CuNi2Co2 (R-3m, #166); RPBE (remark: doubtful: it includes the strain energy of another functional's geometry); ΔEf 0.1 eV atom⁻¹
Co8TiNb2Ta (P3m1, #156); DFT-PBE; ΔEf -0.2 eV atom⁻¹